Crystal; Space group; System; Functional; Remark; Result
MoC; P6̄m2, No. 187; vacancy-mediated migration of In, Mo sublattice, paired with V_Mo, rich limits at the elemental references or the onset of spontaneous vacancy formation, other compounds not considered; RPBE on r2SCAN geometries; "the same calculation in r2SCAN missed its lab check; diffusion in real samples may be far faster"; "diffusion activation energy at the equilibrium vacancy concentration under Mo-rich conditions 8.23 eV; diffusion activation energy at the equilibrium vacancy concentration under C-rich conditions 7.87 eV"
MoN; Pnma; Ca migration by the vacancy mechanism, on Mo's site, paired with a vacancy of Mo, axes b < c < a, rich limits set by the pure elements or spontaneous vacancies, ignoring other compounds; r2SCAN; "this method missed its lab check; the perfect host can distort, which makes this less sure; a structure wasn't relaxed in its final electronic state; diffusion in real samples may be far faster"; "diffusion activation energy at the equilibrium vacancy concentration under Mo-rich conditions 3.48 eV; diffusion activation energy at the equilibrium vacancy concentration under N-rich conditions 2.45 eV"
Pd₂Si; P6̄2m, No. 189; vacancy-mediated migration of W, Pd sublattice, paired with V_Pd, rich limits at the elemental references or the onset of spontaneous vacancy formation, other compounds not considered; RPBE on r2SCAN geometries; "the same calculation in r2SCAN missed its lab check; diffusion in real samples may be far faster"; "diffusion activation energy at the equilibrium vacancy concentration under Pd-rich conditions 2.73 eV; diffusion activation energy at the equilibrium vacancy concentration under Si-rich conditions 1.74 eV"
Al; Fm3̄m, No. 225; vacancy-mediated migration of Ca, substitutional on the Al site, paired with V_Al; RPBE on r2SCAN geometries; the same calculation in r2SCAN missed its lab check on differences between solutes; "diffusion activation energy at the equilibrium vacancy concentration 0.88 eV; activation energy of diffusion at a fixed vacancy concentration 0.34 eV"
HfB₂; P6/mmm, No. 191; vacancy-mediated migration of Pt, Hf sublattice, paired with V_Hf, rich limits at the elemental references or the onset of spontaneous vacancy formation, other compounds not considered; r2SCAN; "this method missed its lab check; may not be converged with the cell's size; an upper bound; diffusion in real samples may be far faster"; "diffusion activation energy at the equilibrium vacancy concentration under Hf-rich conditions 9.01 eV; diffusion activation energy at the equilibrium vacancy concentration under B-rich conditions 5.80 eV"
Mo; Im-3m; Ca migration by the vacancy mechanism, on Mo's site, paired with a vacancy of Mo; optB86b-vdW on r2SCAN geometries; the same calculation in r2SCAN missed its lab check on differences between solutes; "diffusion activation energy at the equilibrium vacancy concentration 3.86 eV; activation energy of diffusion at a fixed vacancy concentration 0.96 eV"
Ti₂N; P4₂/mnm, No. 136; vacancy-mediated migration of Ga, Ti sublattice, paired with V_Ti, rich limits at the elemental references or the onset of spontaneous vacancy formation, other compounds not considered; RPBE on r2SCAN geometries; "the same calculation in r2SCAN missed its lab check; diffusion in real samples may be far faster"; "diffusion activation energy at the equilibrium vacancy concentration under Ti-rich conditions 5.22 eV; diffusion activation energy at the equilibrium vacancy concentration under N-rich conditions 3.45 eV"
Ni₂Al₃; P3̄m1, No. 164; vacancy-mediated migration of Sc, initial Sc substitution on the Ni sublattice with an Ni vacancy, most stable pair places Sc on an Al site, chemical-potential bounds set by the pure elements or zero vacancy formation energy, no other compounds considered; RPBE on r2SCAN geometries; "the same calculation in r2SCAN missed its lab check; may not be converged with the cell's size; an upper bound; diffusion in real samples may be far faster"; "diffusion activation energy at the equilibrium vacancy concentration under Ni-rich conditions 2.74 eV; diffusion activation energy at the equilibrium vacancy concentration under Al-rich conditions 1.25 eV"
TiSi₂; Cmcm, No. 63; vacancy-mediated migration of Sn, replacing silicon, paired with a silicon vacancy, axes a < c < b, rich limits from the pure elements or spontaneous vacancy formation, competing compounds not considered; optB86b-vdW on r2SCAN geometries; "the same calculation in r2SCAN missed its lab check; diffusion in real samples may be far faster"; "diffusion activation energy at the equilibrium vacancy concentration under Ti-rich conditions 0.43 eV; diffusion activation energy at the equilibrium vacancy concentration under Si-rich conditions 1.28 eV"
MoP; P6̄m2, No. 187; vacancy-mediated migration of Sc, Mo sublattice, paired with V_Mo, rich limits at the elemental references or the onset of spontaneous vacancy formation, other compounds not considered; r2SCAN; "this method missed its lab check; a structure wasn't relaxed in its final electronic state; diffusion in real samples may be far faster"; "diffusion activation energy at the equilibrium vacancy concentration under Mo-rich conditions 6.18 eV; diffusion activation energy at the equilibrium vacancy concentration under P-rich conditions 4.77 eV"
ZrSi₂; Cmcm, No. 63; vacancy-mediated migration of Na, Si-site substitution with a V_Si partner, c < a < b setting, rich conditions bounded by elemental references or zero vacancy formation energy, other phases neglected; optB86b-vdW on r2SCAN geometries; "the same calculation in r2SCAN missed its lab check; diffusion in real samples may be far faster"; "diffusion activation energy at the equilibrium vacancy concentration under Zr-rich conditions 1.13 eV; diffusion activation energy at the equilibrium vacancy concentration under Si-rich conditions 2.13 eV"
Zr; P6₃/mmc, No. 194; vacancy-mediated migration of Os, substitutional on the Zr site, paired with V_Zr; PBEsol on r2SCAN geometries; the same calculation in r2SCAN missed its lab check on differences between solutes; "diffusion activation energy at the equilibrium vacancy concentration 2.99 eV; activation energy of diffusion at a fixed vacancy concentration 0.81 eV"
HfC; Fm3̄m, No. 225; vacancy-mediated migration of In, Hf sublattice, paired with V_Hf, rich limits at the elemental references or the onset of spontaneous vacancy formation, other compounds not considered; r2SCAN; "this method missed its lab check; a lower resting form isn't counted; a lower path may be missing; diffusion in real samples may be far faster"; "diffusion activation energy at the equilibrium vacancy concentration under Hf-rich conditions 11.89 eV; diffusion activation energy at the equilibrium vacancy concentration under C-rich conditions 10.45 eV"
Ti2CN; I41/amd; Li migration by the vacancy mechanism, an ordered alloy, on Ti's site, paired with a vacancy of Ti; PBEsol on r2SCAN geometries; "the same calculation in r2SCAN missed its lab check; diffusion in real samples may be far faster"; activation energy of diffusion with equilibrium vacancies, referenced to bulk Ti 10.04 eV
Nb₄N₃; I4/mmm, No. 139; vacancy-mediated migration of Mo, Nb sublattice, paired with V_Nb, rich limits at the elemental references or the onset of spontaneous vacancy formation, other compounds not considered; PBEsol on r2SCAN geometries; "the same calculation in r2SCAN missed its lab check; diffusion in real samples may be far faster"; "diffusion activation energy at the equilibrium vacancy concentration under Nb-rich conditions 5.73 eV; diffusion activation energy at the equilibrium vacancy concentration under N-rich conditions 3.70 eV"
Ti₅Si₃; P6₃/mcm, No. 193; vacancy-mediated migration of K, Ti sublattice, paired with V_Ti, rich limits at the elemental references or the onset of spontaneous vacancy formation, other compounds not considered; PBEsol on r2SCAN geometries; "the same calculation in r2SCAN missed its lab check; diffusion in real samples may be far faster"; "diffusion activation energy at the equilibrium vacancy concentration under Ti-rich conditions 5.36 eV; diffusion activation energy at the equilibrium vacancy concentration under Si-rich conditions 4.02 eV"